DFT results

formula & symmetry & system & method & remark & E_form [eV atom⁻¹] \\
\hline
Cu2InSb & Pmc21 & - & MACE-MPA-0 (machine-learned potential) & - & 0.06 \\
triclinic In8N4P2SbAs & No. 1 & - & r²SCAN & - & 0.04 \\
tetragonal InRh2Zr2 & No. 127 & - & r²SCAN+D3(BJ)-ATM+SOC & - & -0.79 \\
monoclinic AuAg4Pd5Mg2 & No. 8 & - & SevenNet-l3i5 (machine-learned potential) & - & -0.29 \\
cubic Bi5Se8 & No. 216 & - & PET-OMat-S (machine-learned potential) & - & -0.29 \\
tetragonal TaTi2Ge2 & No. 127 & - & PET-OMat-S (machine-learned potential) & - & -0.60 \\
triclinic SnZn2SiAs4 & No. 1 & - & AM05 & doubtful: it includes the strain energy of another functional's geometry & -0.07 \\
Pt5Au & P4/mmm & - & r²SCAN & - & 0.03 \\
Mo7CrN8 & P3m1 & - & AM05 & doubtful: it includes the strain energy of another functional's geometry & -0.53 \\
orthorhombic RuCo5Ge2Si & No. 38 & - & HSE & doubtful: it relaxed to a cell whose proportions differ from the given one's by over 8% & -0.26 \\
monoclinic MoZrSe4 & No. 8 & sheet, 1 layer & r²SCAN+D3(BJ) & - & -0.93 \\
rhombohedral Zn2Cd3S2Se3 & No. 160 & - & r²SCAN+D3(BJ) & doubtful: it includes the strain energy of another functional's geometry & -0.79 \\
La2Ru2Ga2C & C2/m & - & r²SCAN+SOC & doubtful: it includes the strain energy of another functional's geometry & -0.62 \\
Ca2MgAg3 & P-3m1 & - & vdW-DF2 & doubtful: it includes the strain energy of another functional's geometry & -0.39 \\
monoclinic Mo4WSe10 & No. 8 & sheet, 1 layer & rVV10 & - & -0.47 \\
tetragonal TiZrHfSiO8 & No. 82 & - & MACE-MPA-0 (machine-learned potential) & - & -3.31 \\
YRhBi2 & C2/m & - & PET-OMat-S (machine-learned potential) & - & -0.51 \\
Y4SeS7 & P1 & - & SevenNet-0+D3(BJ) (machine-learned potential) & - & -1.84 \\
monoclinic Pb6SeS3Te2 & No. 5 & - & HSE & - & -0.50 \\
tetragonal ZnTl2F4 & No. 139 & - & r²SCAN & - & -2.22 \\
AuCu4 & Immm & - & DFT-LDA & doubtful: it includes the strain energy of another functional's geometry & 0.00 \\
rhombohedral InAl3Ge4O14 & No. 166 & - & GGA-PBEsol & - & -2.01 \\
hexagonal Pb2RhSc3Y3 & No. 189 & - & r²SCAN & - & -0.67 \\
monoclinic Sn3TiS5Se3 & No. 6 & - & DFT-LDA & - & -0.63 \\
orthorhombic Mg2Ba2SiGe & No. 26 & - & mBEEF & - & -0.46 \\
tetragonal Pd8Pt4Ti3Zr & No. 139 & - & MS-B86bl & doubtful: it includes the strain energy of another functional's geometry & -0.84 \\
Ba2Bi2S5 & C2/m & - & HSE & - & -1.20 \\
tetragonal Cu4NiPd & No. 123 & - & r²SCAN & - & -0.01 \\
W3Mo2S5Se5 & Cm & - & r²SCAN-L & doubtful: it includes the strain energy of another functional's geometry & -0.78 \\
CsRbCdPb & Ama2 & - & DFT-LDA & doubtful: it includes the strain energy of another functional's geometry & -0.19 \\
monoclinic FeRuP4 & No. 10 & - & r²SCAN+rVV10 & - & -0.56 \\
cubic CoMnVSi & No. 216 & - & vdW-DF & doubtful: it includes the strain energy of another functional's geometry & -0.30 \\